amorphous InGaZnO4 (a-InGaZnO4), O atom (bonded to 1 In and 3 Ga; 2.49 Å from the defect) at interstitial H (charge +1; as a hydroxyl; nearest metals Ga at 2.5 Å, Zn at 2.5 Å, Zn at 2.7 Å, Ga at 2.7 Å and Ga at 2.8 Å) | r2SCAN meta-GGA (remark: such values missed their lab check; a learned potential made the glass; includes a lasting rearrangement of the glass) | ¹⁷O quadrupolar coupling constant C_Q: -3.00 MHz | EFG tensor asymmetry: 0.43